First-principles data

formula; space group; functional; remark; formation energy [eV per atom]
ordered K0.25Rb0.75SrBi; I4mm; optPBE-vdW; -; -0.74
IrNi7; Fm-3m; RPA@PBEsol; doubtful: it includes the strain energy of another functional's geometry; 0.00
CaGe2AsP; P2/m; optB88-vdW; doubtful: it includes the strain energy of another functional's geometry; -0.49
NaK3ZrSe4; P-43m; DFT (PBEsol); -; -1.02
Hf2RhCu3; P4mm; r²SCAN-L; -; -0.35
Mg2ZnCd3Se4Te2; Cm; DFT (PBEsol); -; -0.65
half-Heusler TiRhSb; F-43m; RPA@r²SCAN; -; -0.88
NiCo3GeSi3; R3; PET-OMat-S (machine-learned potential); -; -0.46
Ru3Co2Al5; P4/mmm; optB88-vdW; -; -0.62
ordered In0.5Ga0.5Y2Sb3; Cm; MS-B86bl; doubtful: it includes the strain energy of another functional's geometry; -0.54
Na2Se5; C2/m; DFT (PBEsol); -; -0.48
In2NP; P3m1; PET-MAD-S 1.6 (machine-learned potential); -; -0.09
BaPtF; R-3m; BLYP; doubtful: it includes the strain energy of another functional's geometry; -2.55
Sc2ZrN3; P-3m1; r²SCAN+SOC; -; -2.15
IrRh2Al4; Cmmm; PET-OMat-S (machine-learned potential); -; -0.90
Al5N2PAs2; Cm; r2SCAN meta-GGA; -; -0.76